First-principles data

Calculations on KCsSiSeS2 in C2/m with r²SCAN+rVV10 yield a frequency of the highest phonon mode of 588 cm⁻¹, a highest zone-center longitudinal optical phonon frequency of 588 cm⁻¹, a first moment of the normalized phonon density of states of 185 cm⁻¹, a Debye temperature from the mean lattice vibrational frequency of 355 K, a widest gap in the phonon density of states of 89 cm⁻¹ and a phonon zero-point energy E_ZP of 34.5 meV atom⁻¹.
Calculations on Ba3GeO4 in Pmn2_1 with r2SCAN yield a volume of 20.4 Å³/atom.
Calculations on K3B6O10Cl in R3m with r2SCAN yield a max. EO coefficient r_ij of 1.07 pm/V, a (n³r)_max of 4.11 pm/V and a maximum electro-optic figure of merit n³r/ε (ε along the field) of 0.74 pm/V.
Calculations on CuAl5Te8 in C2 with r²SCAN+rVV10 and r²SCAN yield a Raman shift Δν̃ of the most intense peak of 105 cm⁻¹, an area fraction of the most intense Raman line in per cent of 35, a scattering efficiency per unit path length and solid angle of the strongest Raman peak of 3500 ×10⁻⁹ per cm per sr, a summed Raman efficiency ΣS_i (all peaks) of 9900 ×10⁻⁹ per cm per sr and a Tr(ε_∞)/3 of 7.73.
Calculations on Ca3Hf2ZrN6 in C2/m with r2SCAN yield a minimum Hf–N interatomic distance of 2.24 Å, a minimum Zr–N interatomic distance of 2.25 Å and a minimum Ca–N interatomic distance of 2.47 Å.
With HSE06, we obtain for aluminum thiophosphate in P-42c an ion-clamped dielectric constant of 4.02, a refr. index of 2.00, an optical birefringence of 0.050, a reflectance R (hν < E_g) of 0.112 and an electronic polarizability of 17.3 Å³ per formula unit.
With r2SCAN, we obtain for defect chalcopyrite ZnGa2S4 in I-4 (at 300 K) a frequency below which phonons contribute 50% of κ_L of 50 cm⁻¹ and a frequency below which phonons contribute 90% of κ_L of 84 cm⁻¹.
Calculations on TiSc2CaO6 in R3 with r2SCAN yield an isochoric specific heat capacity (298 K) of 0.697 J/g·K.
With r2SCAN, we obtain for brushite CaHPO4·2H2O a NLO coefficient d_powder of 0.41 pm/V, a maximum second-order NLO coefficient d for co-polarized fundamental and SH waves of 0.65 pm/V and a Miller's ratio of 0.128 pm/V.
With r²SCAN+SOC, we obtain for electrons in the conduction band of AlSrSiN3 in P2_1 a S (600 K, doping 1e+18 cm⁻³) of -709 μV K⁻¹, a S (600 K, doping 1e+19 cm⁻³) of -511 μV K⁻¹, a S (600 K, doping 1e+20 cm⁻³) of -318 μV K⁻¹ and a S (600 K, doping 1e+21 cm⁻³) of -146 μV K⁻¹.
With r²SCAN+U, we obtain for MnCaSbO6 in P-31c a single-axis rms displacement u_rms (Ca, 0 K) of 0.050 Å, a single-axis rms displacement u_rms (Mn, 0 K) of 0.040 Å, a single-axis rms displacement u_rms (Sb, 0 K) of 0.034 Å and a single-axis rms displacement u_rms (O, 0 K) of 0.058 Å.
Calculations on electrons in the conduction band of BeGeN2 in Pna2_1 with HSE06+SOC yield a maximum PF/τ at 600 K with a Seebeck coefficient of at least 100 μV/K in magnitude of 6.7 ×10¹⁰ W/(m K² s) and a maximum PF/τ at 900 K with a Seebeck coefficient of at least 100 μV/K in magnitude of 13 ×10¹⁰ W/(m K² s).
Calculations on Na2RbBO3 in Pmmn with r2SCAN yield a highest LO frequency of the IR-active modes of 1328 cm⁻¹.
Calculations on Zn4CsP3 in P4/mmm with r2SCAN yield a frequency of the highest phonon mode of 324 cm⁻¹, a first moment of the normalized phonon density of states of 162 cm⁻¹, a Debye temperature from the mean lattice vibrational frequency of 311 K, a widest gap in the phonon density of states of 0 cm⁻¹, a phonon zero-point energy E_ZP of 30.1 meV atom⁻¹ and an isochoric specific heat capacity (298 K) of 0.383 J/g·K.
Calculations on ZnAg2Mg in Fm-3m with r2SCAN yield an average phonon frequency of the Mg atoms of 228 cm⁻¹, an average phonon frequency of the Ag atoms of 89 cm⁻¹ and an average phonon frequency of the Zn atoms of 120 cm⁻¹.
With r²SCAN+SOC, we obtain for p-type transport in potassium uranate in I4/mmm a S (600 K, doping 1e+18 cm⁻³) of 727 μV K⁻¹, a S (600 K, doping 1e+19 cm⁻³) of 529 μV K⁻¹, a S (600 K, doping 1e+20 cm⁻³) of 332 μV K⁻¹ and a S (600 K, doping 1e+21 cm⁻³) of 150 μV K⁻¹.
Calculations on digallium pentatelluride in I4/m with r²SCAN+rVV10 yield a u_rms of Ga along c at 298 K of 0.095 Å, a root mean square atomic displacement (Ga, ⊥ c, 298 K) of 0.122 Å, a u_rms of Te along c at 298 K of 0.109 Å and a root mean square atomic displacement (Te, ⊥ c, 298 K) of 0.115 Å.
Calculations on holes in Ga2TeS4 in I4/m with r²SCAN+SOC yield a S (300 K, doping 1e+18 cm⁻³) of 554 μV K⁻¹, a S (300 K, doping 1e+19 cm⁻³) of 357 μV K⁻¹, a S (300 K, doping 1e+20 cm⁻³) of 173 μV K⁻¹ and a S (300 K, doping 1e+21 cm⁻³) of 69 μV K⁻¹.
With r²SCAN+U, we obtain for Mn3NdBa4O12 in R-3m (at T = 300 K) a cubic anharmonic force as a percentage of the harmonic force at classical thermal displacements of 16, a percent 4-phonon contribution to τ⁻¹ of heat-carrying phonons of 21 and an off-diagonal contribution to lattice thermal conductivity in percent of 32.
Calculations on electrons in Ag2Al2GeO6 in C2/m with r²SCAN+SOC yield a max. power factor/τ (T = 300 K) of 3.4 ×10¹⁰ W/(m K² s), a max. power factor/τ (T = 600 K) of 9.4 ×10¹⁰ W/(m K² s) and a max. power factor/τ (T = 900 K) of 17 ×10¹⁰ W/(m K² s).
With HSE06+SOC, we obtain for CdSe in R3m an undoped electrical conductivity over relaxation time at 900 K of 0.00067 ×10¹⁸ per Ω m s.
Calculations on p-type transport in SnSr3Se4 in Pmm2 with r²SCAN+SOC (remark: The undoped crystal's own electrons and holes change the coefficient by 10 μV/K or more up to 10¹⁸ per cm³ at 900 K, and the second set's often at heavier doping and lower temperature too. Those values hang on the gap, and on giving electrons and holes the same relaxation time. r2SCAN usually makes a gap too narrow. HSE06 gives these bands a gap of 0.98 eV) yield a S (900 K, doping 1e+18 cm⁻³) of 466 μV K⁻¹, a S (900 K, doping 1e+19 cm⁻³) of 349 μV K⁻¹, a S (900 K, doping 1e+20 cm⁻³) of 169 μV K⁻¹ and a S (900 K, doping 1e+21 cm⁻³) of 64 μV K⁻¹.
Calculations on anti-K2NiF4-type Ba4As2O with r²SCAN+SOC (remark: The undoped crystal's own electrons and holes change the coefficient by 10 μV/K or more up to 10¹⁸ per cm³ at 900 K, and the second set's often at heavier doping and lower temperature too. Those values hang on the gap, and on giving electrons and holes the same relaxation time. r2SCAN usually makes a gap too narrow. HSE06 gives these bands a gap of 1.13 eV) yield an intrinsic carrier concentration at 600 K of 4.9e+15 per cm³ and an intrinsic carrier concentration at 900 K of 2.2e+17 per cm³.
Calculations on ZnSc3O in Pm-3m with r2SCAN yield a Drude plasma energy of 3.0 eV, a root-mean-square Fermi velocity of 0.37 ×10⁶ m/s, a spin-summed density of states at the Fermi energy of 0.42 per eV per atom, an EPC constant λ of 0.20, a transport EPC parameter of 0.22 and a median phonon energy weighted by α_tr²F(ω)/ω of 27 meV.
With r2SCAN, we obtain for thulium oxyorthosilicate in P2_1/c an average phonon frequency of the Tm atoms of 141 cm⁻¹, an average phonon frequency of the Si atoms of 593 cm⁻¹ and an average phonon frequency of the O atoms of 479 cm⁻¹.
Calculations on phi-AgIn2 in I4/mcm with r2SCAN yield a phonon free energy at 50 K of 13 meV atom⁻¹, a phonon free energy at 100 K of 3 meV atom⁻¹, a phonon free energy at 200 K of -33 meV atom⁻¹, a phonon free energy at 298 K of -81 meV atom⁻¹, a phonon free energy at 600 K of -272 meV atom⁻¹ and a phonon free energy at 1000 K of -586 meV atom⁻¹.
Calculations on Rh2LiSi2 in P4/mbm with r2SCAN yield a Drude plasma energy of 4.3 eV, a root-mean-square Fermi velocity of 0.66 ×10⁶ m/s, a spin-summed density of states at the Fermi energy of 0.22 per eV per atom, an EPC constant λ of 0.38, a transport EPC parameter of 0.47 and a median phonon energy weighted by α_tr²F(ω)/ω of 12 meV.
With r2SCAN, we obtain for silica in C222_1 an energy above the ground-state hull of 9 meV atom⁻¹, a cohesive energy E_c of 6.46 eV atom⁻¹ and a D_calc of 2.24 g cm⁻³. In the lab, it shows a density of 2.26 g/cm³ (α-tridymite). In the lab, SiO2 (amorphous) shows a cohesive energy of 1851.5 kJ/mol (298 K, enthalpy of atomisation from thermochemical data).
With HSE06+SOC, we obtain for electrons in the conduction band of Mg2NaKSi4O10F2 in C2/m a S (300 K, doping 1e+18 cm⁻³) of -404 μV K⁻¹, a S (300 K, doping 1e+19 cm⁻³) of -213 μV K⁻¹ and a S (300 K, doping 1e+20 cm⁻³) of -68 μV K⁻¹.
With r2SCAN, we obtain for Ca 2p core electrons in aeschynite-type calcium metatantalate (reference: calcium, in space group 225) a binding energy below the valence band edge of 343.85 eV, a XPS chemical shift of -2.35 eV, a core-level shift excluding final-state screening of -4.98 eV and a relaxation contribution to the binding energy shift of 2.63 eV.
Calculations on Sn2In2CuAgS8 in Imm2 (at T = 300 K) with r2SCAN yield a heat-carrier mean free path (median) of 34 nm, a median velocity of the phonons responsible for heat conduction of 2.2 km s⁻¹ and a median relaxation time of heat-carrying phonons of 11 ps.
Calculations on CdSb2 in Pna2_1 with r²SCAN and r²SCAN+rVV10 yield a refractive index n_a (E ∥ a) of 3.395, a refractive index for light polarized along the b axis of 3.486 and a n (E ∥ c) of 3.532.